Calculated properties

At the DFT-r2SCAN level, ScZr3Ru4 (R-3m) shows a calculated band gap of 0.00 eV.
At the SevenNet-0+D3(BJ) (machine-learned potential) level, Bi2SnO5 (Cmc21) shows an energy of formation of -1.44 eV/atom.
According to DFT-r2SCAN, Si substituting for In (site 3 of 3) in In6AlP7 (C2) (1 in 12) has a calculated widest gap near the Fermi level of 1.335 eV and a calculated gap between filled and empty levels of 0.000 eV.
According to vdW-DF, a neutral Sc vacancy (site 1 of 3) in Sc5NO5 (C2/m) (33-atom cell, from the pure elements) (remark: doubtful: it includes the strain energy of another functional's geometry) has a defect formation energy of 1.70 eV.
At the GAM level, a neutral Ba vacancy in BaFeNiP2 (C2) (30-atom cell, from the pure elements) (remark: doubtful: it includes the strain energy of another functional's geometry) shows a defect formation energy of 1.51 eV.
According to DFT-HSE06, the point defect As_P in InB4N4P (R3m) (As doping level: 14.3%) has a density of states within about 0.4 eV of the Fermi level of 0.107 states/eV per atom.
According to DFT-HSE06, the (100) surface of AuTlS2 (P4/mbm) (11.1 Å film) has a mean distance to the nearest neighbour of 2.587 Å, a distance between the film's outermost nuclei of 9.691 Å and a shortest distance between two atoms of 2.350 Å.
According to DFT-HSE06, Sr2SiO4 (Fddd) has a volume of 15.1 Å³/atom.
At the PBEsol+D3(BJ) level, the point defect F_i× in Na2SnF6 (P42/mnm) (36-atom simulation cell) shows a net spin moment of the cell of 1 μB and a largest spin moment on one atom of 0.635 μB.
According to DFT-HSE06, Rb2Al2Se3S (Pm) has a density of 2.900 g/cm³, a mean distance to the nearest neighbour of 2.612 Å, a lattice constant a of 7.387 Å, a lattice constant b of 6.003 Å, a lattice constant c of 7.334 Å and a β of the conventional cell of 119.6 °.
According to DFT-PBEsol, the point defect Pt_i× in TiPt3Si6 (P3m1) (30-atom simulation cell) has a density of states within about 0.4 eV of the Fermi level of 0.352 states/eV per atom.
According to r2SCAN+D4, the point defect As_Te in Rb2KTeH (P4/mmm) (1 in every 8 substituted) has a net spin moment of the cell of 1 μB and a largest spin moment on one atom of 0.784 μB.
At the MACE-MPA-0 (machine-learned potential) level, MnCo2NiPt4 (Fmm2) shows a bulk modulus of 205 GPa.
At the DFT-HSE06 level, Sn substituting for Pb (site 1 of 2) in Pb3O4 (Pbam) (1 in 12) shows a calculated widest gap near the Fermi level of 1.995 eV and a calculated gap between filled and empty levels of 1.995 eV. When Pb3O4 (P42/mbc) is measured, the band gap is 2.1 eV (n-type).
According to DFT-r2SCAN, MnCoPt2Ni2 (P2/m) has a lattice constant a of 4.438 Å, a lattice constant b of 2.713 Å, a lattice constant c of 6.451 Å, a density of 13.31 g/cm³, a mean distance to the nearest neighbour of 2.578 Å and a β of the conventional cell of 93.34 °.
At the DFT-HSE06 level, the (100) surface of Rh4CoNi5 (C2/m) (film 12.8 angstroms in thickness) (remark: doubtful: it includes the strain energy of another functional's geometry) shows a surface energy of 1.76 J/m2.